First-principles data

* ScAgGa [P6₃/mmc, hexagonal], (112̄0)-oriented surface, 8.9 Å slab: r2SCAN+rVV10 surface energy 1.63 J/m²
* MgY₂MnB [P4/mmm, tetragonal]: r2SCAN magnetic moment 0.43 μB per atom
* lanthanum scandate [R3̄, rhombohedral]: MACE-MPA-0 (machine-learned potential) formation energy -3.58 eV per atom
* Ba2Cu2HfS5 [C2/m], neutral Cu vacancy, 30-atom cell: vdW-DF3-opt2 computed widest gap near the Fermi level 0.333 eV, computed gap between filled and empty levels 0.000 eV
* NbPtSi [Pnma], (010) surface, 9.5 Å film: LDA (remark: doubtful: it includes the strain energy of another functional's geometry) surface energy 2.69 J/m²
* WPd₂Ag [P4/mmm, tetragonal]: r2SCAN computed band gap 0.00 eV
* Cd₅OS₄ [I4̄m2, tetragonal], (100)-oriented surface, 4.1 Å slab: PBEsol (remark: doubtful: the cells may differ in a second way, such as a distortion that only some of them made, so their differences needn't come from the stated change) electron affinity 4.20 eV
* Cd2Zn4S5Te [P3]: PET-OMat-S (machine-learned potential) formation energy -0.69 eV per atom
* VZnPt₇ [Imm2, orthorhombic]: PBEsol density of states within about 0.4 eV of the Fermi level 0.754 states/eV per atom, energy of mixing from VZn8 and VPt8 in the I4/mmm structure -107.2 meV/atom
* SrHgPb [Cmc2₁, orthorhombic]: r2SCAN density of states within about 0.4 eV of the Fermi level 0.231 states/eV per atom
* Pt₃Sn₂SeS₉ [Cm, monoclinic]: SCAN+rVV10 (remark: doubtful: it includes the strain energy of another functional's geometry) formation energy -0.55 eV per atom
* Cs₂MoOF₅ [I4mm, tetragonal]: HSEsol largest spin moment on one atom 0.528 μB
* Ca₃Hg₂AsP₃ [Cm, monoclinic]: r2SCAN mean distance from As to its 6 nearest neighbours 2.877 Å, mean distance from P to its 6 nearest neighbours 2.832 Å
* ZrSn3SSe7 [P1], Te substituting for Se (site 1 of 7), 1 in 14: LDA (remark: doubtful: it includes the strain energy of another functional's geometry) substitution energy 0.53 eV
* Y₃NO₃ [R3̄m, rhombohedral], P_N, on 1 of 4 sublattice sites: HSE06 computed widest gap near the Fermi level 2.650 eV, computed gap between filled and empty levels 2.650 eV
* Ru₂CoNi₃Al₆ [P3m1, trigonal]: r2SCAN lattice constant a 4.101 Å, lattice constant c 10.07 Å
* Ba₃Sr₂In₄ [P3̄m1, trigonal], (101̄1)-oriented surface, 4.6 Å slab: r2SCAN mean distance to the nearest neighbour 3.475 Å, distance between the film's outermost nuclei 3.944 Å, shortest distance between two atoms 3.360 Å
* Pr₂S₂Te [I4/mmm, tetragonal]: PBEsol largest spin moment on one atom 1.936 μB
* FeCo6Ni5 [Immm], (001) surface, 15.5 Å film: r2SCAN surface energy 2.45 J/m²
* RuNiCu2Al4 [Amm2], neutral Ni-on-Ru antisite, 32-atom cell: r2SCAN mean outward shift of the defect site's first shell of neighbours -0.010 Å, largest shift of a host atom 0.043 Å
* MgYSn₂ [I4̄2m, tetragonal], Vac_Mg×, supercell of 32 atoms: r2SCAN density of states within about 0.4 eV of the Fermi level 0.330 states/eV per atom
* Ta₅Nb₂MoC₈ [C2/m, monoclinic], Bi_Ta (site 1 of 4), on 1 of 10 sublattice sites: HISS density of states within about 0.4 eV of the Fermi level 0.267 states/eV per atom
* Pd₉Cu₂Zn [P4/mmm, tetragonal], Hᵢ×, supercell of 48 atoms: SOGGA density of states within about 0.4 eV of the Fermi level 0.915 states/eV per atom
* Sc₅ZrN₆ [C2/m, monoclinic], (010)-oriented surface, 9.5 Å slab: LDA (remark: doubtful: it includes the strain energy of another functional's geometry) surface energy 3.05 J/m²